With WC, we obtain for L12 Al3Y in Pm-3m a mean density of states in a window of roughly ±0.2 eV centred on EF of 0.307 states/eV per atom and an average Fermi velocity of 7.890 10⁵ m/s.
Calculations on TaTiN in P4/nmm with DFT-r2SCAN yield a mean density of states in a window of roughly ±0.2 eV centred on EF of 0.785 states/eV per atom.
With SG4, we obtain for SrAgIn in C2/m a mean density of states in a window of roughly ±0.2 eV centred on EF of 0.571 states/eV per atom.
With HISS, we obtain for Mo₂Ag₂Cu in I4mm (+1.6% [001] uniaxial strain) a mean density of states in a window of roughly ±0.2 eV centred on EF of 0.585 states/eV per atom, a strain energy per atom of 1.782 meV per atom and a uniaxial stress (tension positive) of 1.752 GPa.
Calculations on NbS₂ in P4₂/mnm (at 2.5 GPa) with BLYP yield a mean density of states in a window of roughly ±0.2 eV centred on EF of 0.600 states/eV per atom.
Calculations on La₂Rh in R-3m with AM05+SOC yield a mean density of states in a window of roughly ±0.2 eV centred on EF of 1.037 states/eV per atom and an average Fermi velocity of 3.749 10⁵ m/s.
Calculations on In₃S₂ in R-3m with DFT-r2SCAN yield a mean density of states in a window of roughly ±0.2 eV centred on EF of 0.158 states/eV per atom.
Calculations on CdSnAsSb in R3m (uniaxial strain ∥ [0001]: +4.5%, transverse dimensions constant) with rSCAN yield a mean density of states in a window of roughly ±0.2 eV centred on EF of 0.051 states/eV per atom, a strain energy per atom of 12.60 meV per atom and a uniaxial stress (tension positive) of 2.675 GPa.
With HSEsol, we obtain for WMoSiGe₃ in Cm a mean density of states in a window of roughly ±0.2 eV centred on EF of 0.071 states/eV per atom, a G_VRH of 183.6 GPa, a VRH-averaged elastic modulus E of 428.4 GPa, a Poisson's ratio (Hill) of 0.167, an aggregate compressional wave velocity VP of 6.696 km/s and a transverse sound velocity vt of the polycrystalline aggregate of 4.234 km/s.
Calculations on AgCu2Al in I-4m2 with DFT-HSE06 yield a mean density of states in a window of roughly ±0.2 eV centred on EF of 0.250 states/eV per atom and an average Fermi velocity of 11.94 10⁵ m/s.
With SCAN, we obtain for RuRh2Pt in P4/mmm a mean density of states in a window of roughly ±0.2 eV centred on EF of 0.905 states/eV per atom and an average Fermi velocity of 5.436 10⁵ m/s.
With r²SCAN-L, we obtain for HfZrPt₂Ga₄ in Amm2 (at 4 GPa) a mean density of states in a window of roughly ±0.2 eV centred on EF of 0.368 states/eV per atom.